Formula, Space group, Case, Theory, Remark, Formation energy E_f [eV]
La6RhP2S3, C2/m, "neutral La vacancy (next to 2 P, 1 Rh and 3 S), 36-atom cell, from the pure elements", r²SCAN, -, 3.8
BiZnSrH, "P3m1, No. 156", "neutral strontium-site vacancy, 36-atom cell, from the pure elements", r2SCAN+SOC, doubtful: it includes the strain energy of another functional's geometry, 3.7
Bi4Ba3Li4, "C2/m, No. 12", "neutral lithium self-interstitial, 33-atom cell, from the pure elements", HSE, doubtful: it includes the strain energy of another functional's geometry, 0.0
Al3AsSb2, "I-4m2, No. 119", "neutral antimony-site vacancy, 54-atom cell, from the pure elements", HSE, doubtful: it includes the strain energy of another functional's geometry, 3.8
MoW3S5Te3, "Pm, No. 6", "neutral sulfur self-interstitial, 24-atom cell, from the pure elements", HSE, doubtful: it includes the strain energy of another functional's geometry, 1.5
Mo2Re2S7Se, Pm, "neutral Se interstitial, 24-atom cell, from the pure elements", r2SCAN+D3(BJ)-ATM, "doubtful: the cells may differ in a second way, such as a distortion that only some of them made, so their differences needn't come from the stated change", 2.7
Pt6CoMn, "P4/mmm, No. 123", "neutral platinum-site vacancy (next to 4 Mn and 8 Pt), 32-atom cell, from the pure elements", PET-OMat-S (machine-learned potential), not the ground state, 1.4
LiOH (lithium hydroxide), "P4/nmm, No. 129", "neutral oxygen-site vacancy, 24-atom cell, from the pure elements", DFT-LDA, doubtful: it includes the strain energy of another functional's geometry, 4.6
Pt2YSrP2, "P-3m1, No. 164", "neutral boron interstitial defect, 24-atom cell, from the pure elements", vdW-DF-cx, doubtful: it includes the strain energy of another functional's geometry, 1.6
Pd8Pt3Mg2, "P-1, No. 2", "neutral platinum antisite on the palladium site (next to 2 Mg, 8 Pd and 2 Pt), 26-atom cell, from the pure elements", vdW-DF-cx, doubtful: it includes the strain energy of another functional's geometry, 0.0
NiPtZr2Ge4, "Pm, No. 6", "neutral platinum antisite on the nickel site, 32-atom cell, from the pure elements", MACE-MPA-0 (machine-learned potential), doubtful: it relaxed to a cell whose proportions differ from the given one's by over 8%, -0.6
ScLuB2O6, "R-3, No. 148", "neutral lutetium-site vacancy, 40-atom cell, from the pure elements", DFT-LDA, doubtful: it includes the strain energy of another functional's geometry, 15.1